First-principles data

Crystal	Symmetry	Case	Functional	Remark	Result
ordered Mg0.25Zn0.75O	P-4m2	+3% biaxial strain in the (001) plane	rigid-ion Morse (force field)	-	energy relative to the unstrained structure 3.958 meV atom⁻¹; ⟨σ∥⟩ (tension positive) 1.620 GPa
Ge2Si3Sn	I-4m2	+2.4% uniaxial strain along [001], other dimensions held	GFN1-xTB (tight binding)	-	energy relative to the unstrained structure 4.710 meV atom⁻¹; longitudinal stress in uniaxial tension (+) or compression (−) 2.573 GPa
β-O2Pb	P42/mnm	-1.5% uniaxial strain along [100]	SOGGA	doubtful: the cells may differ in a second way, such as a distortion that only some of them made, so their differences needn't come from the stated change	energy relative to the unstrained structure 0.139 meV atom⁻¹; longitudinal stress in uniaxial tension (+) or compression (−) -0.544 GPa
AlCCo2Fe	P4/mmm	+2% biaxial strain in the (100) plane, other dimensions held	hybrid DFT (HSE06)	doubtful: the reference from which the result counts may be unsound	energy relative to the unstrained structure -24.31 meV atom⁻¹; ⟨σ∥⟩ (tension positive) 5.095 GPa